Compound  Symmetry  Theory  Energy above the hull (EAH) [meV/atom]  Cohesive energy per atom [eV/atom]  ρ_calc [g/cc]  ΔH_f (incl. SOC) [eV/atom]
Cs₂Hg₃Br₈  Cm, no. 8  r2SCAN+rVV10  30  2.21  5.26  -1.009